Simulation summary

Within HSE06-D3//r²SCAN+rVV10, AlEt3 adsorbed on Si(111), with one H on each top Si atom (non-dissociative adsorption, θ = 0.87 nm⁻²) (remark: not checked against measurements; counts from the monomer, though the vapour can be largely dimers) is found to have an adsorption energy (negative if bound) of -0.75 eV.